* MgCdZnO$_3$ [P3m1]: GW (G0W0@PBE) calculated band gap 2.41 eV
* AuAlCr4S8 [F-43m], spins ferromagnetic: HSE06 calculated band gap 1.34 eV